Calculated properties

HSE06 gives L12 Ni$_{3}$Sn (+3% biaxial strain in the (001) plane) a density of states within about 0.2 eV of the Fermi level of 0.384 states/eV per atom, a mean Fermi velocity of 2.409 10⁵ m/s, an energy relative to the unstrained cell of 16.17 meV/atom and a mean in-plane stress, positive in tension of 6.328 GPa.